Crystal & Symmetry & System & Theory & Remark & Substitutional energy [eV] \\
\hline
tetragonal barium indium oxide Ba$_4$In$_2$O & No. 141 & Bi$_{In}$ defect, 1 out of 8 & LDA & doubtful: it includes the strain energy of another functional's geometry & -0.78 \\
Ti3Sn & Pm-3m & K substituting for Ti, 1 in 24 & PET-OMat-S (machine-learned potential) & - & 3.71 \\
tetragonal intermetallic BaMgAg$_2$In & No. 119 & Sr$_{Ba}$ defect, 1 out of 5 & r²SCAN & - & 0.02 \\
tetragonal intermetallic SrRuSn$_3$ & No. 107 & Ga$_{Sn}$ defect (6-fold site), 1 out of 15 & r²SCAN & - & -0.03 \\
trigonal intermetallic TiV$_8$Mo$_3$ & No. 156 & Mn$_{V}$ defect (site 1 of 4), 1 out of 24 & HSE & - & 1.19 \\
tetragonal francium thallium fluoride Fr$_4$TlF$_5$ & No. 79 & O$_{F}$ defect (5-fold site), 1 out of 15 & HSE & - & 3.89 \\
ZrTiGe2O8 & P2 & Pd substituting for Ge (site 1 of 2), 1 in 4 & GGA-PBEsol & - & 4.24 \\
Mn5Si3-type Si$_3$Y$_5$ & - & W$_{Si}$ defect, 1 out of 12 & r²SCAN & - & 4.13 \\
tetragonal intermetallic MnPd$_6$Bi & No. 123 & Pt$_{Pd}$ defect (next to 2 Bi, 2 Mn and 8 Pd), 1 out of 24 & r2SCAN+rVV10 & doubtful: it includes the strain energy of another functional's geometry & 0.01 \\
zircon (O$_4$SiZr) & - & B$_{Si}$ defect, 1 out of 8 & N12 & - & 3.75 \\
rhombohedral AlAs$_5$B$_2$Ga$_2$ & No. 160 & Cd$_{Ga}$ defect (site 2 of 2), 1 out of 6 & r2SCAN+D3(BJ) & doubtful: it includes the strain energy of another functional's geometry & 1.51 \\
A15 Cr$_3$Si & - & Sn$_{Si}$ defect, 1 out of 8 & GGA-PBEsol & - & 2.80 \\
tetragonal iron aluminum silicide Fe$_4$AlSi$_3$ & No. 123 & In$_{Al}$ defect, 1 out of 4 & MS-B86bl & doubtful: it includes the strain energy of another functional's geometry & 3.16 \\
D024 Pt$_3$Ti & No. 194 & Fe$_{Ti}$ defect (site 2 of 2), 1 out of 8 & r²SCAN & - & 2.43 \\
monoclinic Bi$_2$Cu$_2$LaO$_4$S$_2$ & No. 12 & Cl$_{S}$ defect, 1 out of 8 & r2SCAN+D3(BJ) & - & -1.08 \\
tetragonal intermetallic TiCoNi$_2$Al$_4$ & No. 123 & Hf$_{Ti}$ defect, 1 out of 4 & optB88-vdW & doubtful: it includes the strain energy of another functional's geometry & 0.46 \\
keatite (O$_2$Si) & No. 96 & S$_{O}$ defect (site 1 of 3), 1 out of 24 & GGA-PBEsol & - & 3.69 \\
rhombohedral intermetallic Mg$_4$Au$_3$Cu & No. 166 & Pt$_{Au}$ defect (14-fold site), 1 out of 12 & OFR2 & doubtful: it includes the strain energy of another functional's geometry & -0.61 \\
Rh2CuGe & Fm-3m & Ru substituting for Rh, 1 in 16 & HSE & doubtful & 0.93 \\
trigonal LaCrP2O8 & No. 147 & substitutional Si on the P site (Si_P), 1 in 6 & GGA-PBEsol & - & 0.10 \\
CaPt4Si2 & P42/mnm & Na substituting for Ca, 1 in 4 & AM05 & doubtful: it includes the strain energy of another functional's geometry & 1.89 \\
tetragonal GeMoSi$_3$W & No. 123 & Nb$_{W}$ defect (next to 2 Ge and 8 Si), 1 out of 8 & r²SCAN & - & -0.64 \\
Ba3BiO & R-3m & Si substituting for Bi, 1 in 7 & r2SCAN+D4 & - & 1.57 \\
monoclinic Cd$_4$Mg$_2$S$_3$Se$_3$ & No. 10 & Te$_{Se}$ defect (next to 2 Cd and 4 Mg), 1 out of 6 & GGA-PBEsol & - & 1.07 \\
cubic copper nitride Cu$_3$N & No. 221 & Nb$_{Cu}$ defect, 1 out of 24 & PET-OMat-S (machine-learned potential) & - & 1.25 \\
tetragonal calcium palladium germanide CaPd$_4$Ge$_2$ & No. 136 & Ag$_{Pd}$ defect, 1 out of 16 & r²SCAN & - & 0.95 \\
orthorhombic magnesium zinc oxide Mg$_2$Zn$_5$O$_7$ & No. 44 & Al$_{Zn}$ defect (site 1 of 3), 1 out of 10 & GGA-PBEsol & doubtful & -2.67 \\
Pb2TiNbO6 & Fm-3m & In substituting for Pb, 1 in 8 & GGA-PBEsol & - & -0.05 \\
cubic magnesium cadmium selenide Mg$_3$CdSe$_4$ & No. 215 & P$_{Se}$ defect, 1 out of 16 & optB88-vdW & doubtful: it includes the strain energy of another functional's geometry & 2.75 \\
Heusler Pd$_2$ScSn & - & Ta$_{Sc}$ defect, 1 out of 8 & HSE & doubtful: it includes the strain energy of another functional's geometry & 2.16 \\
tetragonal intermetallic Ti$_6$MoFe & No. 139 & Ta$_{Mo}$ defect, 1 out of 4 & PET-MAD-S 1.6 (machine-learned potential) & - & 1.14 \\
triclinic Pt$_4$S$_3$Se$_3$Te$_2$ & No. 1 & As$_{Te}$ defect (site 1 of 2), 1 out of 4 & r2SCAN+D3(BJ) & - & 0.28 \\